Simulation summary

| compound | space group | case | functional | remark | result | expt. |
|---|---|---|---|---|---|---|
| orthorhombic Hf6 In1 Sc2 | Immm | - | DFT-PBEsol | - | V/N 22 A^3/atom | - |
| monoclinic H1 In1 O1 Se1 | P21/m | at the lattice parameters of LuHOSe | DFT (r2SCAN) | - | ⟨dNN⟩ 1.732 angstrom; mean In-site bond distance (CN = 3) 2.325 angstrom | - |
| tetragonal Hf1 Mg1 Sc2 | P4/mmm | - | MACE-MPA-0 (machine-learned potential) | without LO-TO splitting | maximum zone-center phonon frequency (no LO-TO splitting) 203 cm-1 | - |
| orthorhombic Ca1 Cu1 | Cmcm | - | hybrid DFT (HSE06) | without LO-TO splitting | maximum zone-center phonon frequency (no LO-TO splitting) 191 cm-1 | - |
| trigonal Al1 As1 Ga3 N3 | P3m1 | - | PET-OMat-S (machine-learned potential) | - | V/N 14 A^3/atom | - |
| cubic Ga3 In1 N4 | P-43m | -1% strain applied along the [110] axis | DFT (r2SCAN) | - | density ρ 6.383 g/cm3; ⟨dNN⟩ 1.984 angstrom; minimum first-shell distance around Ga 1.964 angstrom; distance from gallium to the furthest atom in its first coordination sphere 1.969 angstrom; mean ε_trans 0.266 % | - |
| 4H-SiC | P63mc | -1.5% isotropic strain within the (11-20) plane | DFT (r2SCAN) | - | strain along the (11-20) plane normal 0.503 % | - |
| tetragonal Mg1 Se2 Te3 Zn4 | I-4m2 | +2.4% strain applied along the [001] axis | DFT (r2SCAN) | - | V/N 27 A^3/atom | - |
| trigonal Fe5 Hf1 S6 | P-31m | - | hybrid DFT (HSE06) | not the ground state | V/N 14 A^3/atom | - |
| InGa5Sb6 | P3m1 | - | hybrid DFT (HSE06) | - | theoretical direct gap Eg,dir 0.407 eV | - |
| alpha-SnS | Pnma | - | r2SCAN50 | - | theoretical bandgap 3.2 eV | band gap 1.1 eV (herzenbergite, indirect) |
| trigonal As1 Ga2 N1 | P3m1 | +1.5% isotropic strain within the (11-20) plane | N12 | - | V/N 17 A^3/atom | - |
| tetragonal Ag1 In1 La6 Zn4 | I4/mmm | - | hybrid DFT (HSE06) | - | V/N 28 A^3/atom | - |
| SnPbYI7 | Cm | - | DFT-PBEsol | - | effective mass of electrons 0.32 mₑ | - |
| monoclinic Ge1 Hf1 O8 Sn2 | C2/m | - | HSE06+BSE | - | index of refraction at 589 nm (excitons included) 2.062 | - |
| hexagonal Rh2 Zr1 | P63/mmc | at the lattice parameters of NbRh2 | hybrid DFT (HSE06) | - | theoretical bandgap 0.0 eV | - |